We ran r2SCAN+rVV10 on a PdBi2 contact to 1L-α-In2Se3 (tetrahedral In down) and found that its unrelaxed work of separation is 0.321 J/m², its spacing is 3.37 Å, its work function of the contact is 3.83 eV and its change of vacuum level on adding the sheet is 1.67 eV. When a Ti2CCl2 contact to 1L-PtS2 is calculated with r2SCAN+rVV10, the unrelaxed work of separation is 0.256 J/m², the spacing is 3.37 Å, the work function of the contact is 4.45 eV and the change of vacuum level on adding the sheet is 0.294 eV. We ran r2SCAN+rVV10 on a Ti (11-20) contact to 1L-HfSe2 (remark: the sheet didn't stay whole) and found that its unrelaxed work of separation is 2.71 J/m², its spacing is 1.71 Å, its work function of the contact is 3.25 eV and its change of vacuum level on adding the sheet is 1.55 eV.